transition-state theory on rev-vdW-DF2//r2SCAN+rVV10 run on clean Si(001)-2×1, strained by +1.5% in its plane, reaction SiH4(g) → SiH3* + H* (dissociative adsorption) at the two atoms of one dimer (bare Si and bare Si), 2.44 nm² cell (remark: r2SCAN+rVV10 missed its lab check on barriers) finished: common logarithm of the barrier-crossing frequency per free site, in s⁻¹, from the gas at 1 Torr and 400 °C = 3.1, common logarithm of the barrier-crossing frequency per free site, in s⁻¹, from the gas at 1 Torr and 600 °C = 3.1, common logarithm of the barrier-crossing frequency per free site, in s⁻¹, from the gas at 1 Torr and 800 °C = 3.1, common logarithm of the barrier-crossing frequency per free site, in s⁻¹, from the gas at 1 Torr and 1000 °C = 3.2, log10 of the rate constant in s⁻¹ from the adsorbed state at 400 °C = 10.2, log10 of the rate constant in s⁻¹ from the adsorbed state at 600 °C = 10.6
transition-state theory on ωB97M-V//r2SCAN+rVV10 run on α-cristobalite SiO2(101) with 4.9 single Si-OH groups per nm², reaction O-Ru(C5H5)* + H2 → O-RuH* + CpH (co-reactant's ligand exchange; following O-H* + RuCp2 → O-Ru(C5H5)* + CpH; the grafted Ru is bonded to one O and one OH of the surface), slab model with a 1.63 nm² lateral cell (remark: r2SCAN+rVV10 missed its lab check on barriers; a spin crossing wasn't calculated; the products lie above the transition state) finished: common logarithm of the barrier-crossing frequency per free site, in s⁻¹, from the gas at 1 Torr and 100 °C = -14.0, common logarithm of the barrier-crossing frequency per free site, in s⁻¹, from the gas at 1 Torr and 200 °C = -10.4, common logarithm of the barrier-crossing frequency per free site, in s⁻¹, from the gas at 1 Torr and 300 °C = -8.0, common logarithm of the barrier-crossing frequency per free site, in s⁻¹, from the gas at 1 Torr and 400 °C = -6.3, log10 of the rate constant in s⁻¹ from the adsorbed state at 100 °C = -8.8, log10 of the rate constant in s⁻¹ from the adsorbed state at 200 °C = -4.3